Calculated properties

wz-GaN:Ca,Sn with 12.5% Ca and 12.5% Sn as percentages of all cation sites, unstressed, disorder represented by a single Ga$_{36}$Ca$_{6}$Sn$_{6}$N$_{48}$ quasirandom cell; LDA (remark: not checked against measurements); unit-cell dimension a 3.268 Å; c-axis lattice parameter 5.257 Å
substrate-free film of 5 cation planes cleaved parallel to (111) from a rhombohedral HfO$_{2}$ crystal (R3), per 44 Å² surface cell, 1 O replaced with F on the negative polar face and as many F⁻ added to the positive one, axes of the 5.1 × 5.1 × 5.1 Å cell; r2SCAN+rVV10 (remark: not checked against measurements; it may have no barrier to the lower form; only metastable); ⟨q$_{Bader}$⟩ of cations in cation layer 1 (numbered from the surface that P points to) 2.65 e; ⟨q$_{Bader}$⟩ of cations in cation layer 2 (numbered from the surface that P points to) 2.66 e; ⟨q$_{Bader}$⟩ of cations in cation layer 3 (numbered from the surface that P points to) 2.66 e; ⟨q$_{Bader}$⟩ of cations in cation layer 4 (numbered from the surface that P points to) 2.67 e; ⟨q$_{Bader}$⟩ of cations in cation layer 5 (numbered from the surface that P points to) 2.65 e
freestanding ZrO$_{2}$ membrane with ($\bar{1}$01) faces and 8 cation layers, derived from the monoclinic P21/c polymorph, peroxo groups on both surfaces from 3 additional O per 35 Å² on each; r2SCAN+rVV10 (remark: not checked against measurements); mean bond length of peroxide O bound to 3 cations (at the surface) 2.22 Å; mean Bader charge of peroxide O bound to 3 cations (at the surface) -0.76 e
surface reaction SiBr$_{3}$Cl(a) → SiBr$_{3}$(a) + Cl(a) on the Si termination of TiSi(210) (unit cell axes b < c < a); harmonic transition-state theory on r2SCAN+rVV10//rev-vdW-DF2 (remark: the same calculation in rev-vdW-DF2 missed its lab check on barriers; the path may rise further; only an estimate, as no saddle converged); log10(k$_{1}$/s⁻¹), forward step, T = 200 °C 9.8; log10(k$_{1}$/s⁻¹), forward step, T = 300 °C 10.2; log10(k$_{1}$/s⁻¹), forward step, T = 400 °C 10.5; 300 °C reverse rate constant per site at unit coverages, log10(k/s⁻¹) -6.0; log10 of the probability of reaction per surface impingement from the gas at 300 °C -0.7
bare α-quartz SiO2(0001), closed by siloxane bridges, reaction MeOH → OMe* + H* (dissociative adsorption), 1.44 nm² cell; r2SCAN+rVV10 (remark: the saddle covers only part of the step; the saddle may be that of another motion; so low a frequency is only rough); lower bound on the imaginary frequency of the transition state 46 1/cm
isolated neutral Be–Na diatomic system, lowest state identified, spin-unrestricted SCF; scalar-relativistic PBE0 (remark: unlike r2SCAN's); net number of unpaired electrons at 0.125 Å 1
O vacancy defect near the interface of an amorphous Al$_{2}$O$_{3}$ film with a β-Ga$_{2}$O$_{3}$($\bar{2}$01) substrate, 1.9 Å deep in the a-Al$_{2}$O$_{3}$ layer measured from interface 2, bonded to 3 Al; HSE06 (remark: one site in one model; shallow levels aren't counted; a lower structure may be missing); stable charge across the gap of β-Ga2O3 2 e
interstitial Cl in amorphous InGaZnO4, charge -1, as a chloride ion, with Cl bonded to Zn at 2.35 Å, Ga at 2.58 Å, In at 2.93 Å, In at 2.98 Å; r²SCAN (remark: a learned potential made the glass); harmonic wavenumber of the highest localised defect vibration (host immobilised) 248 1/cm; QTAIM charge of that Cl atom -0.69 e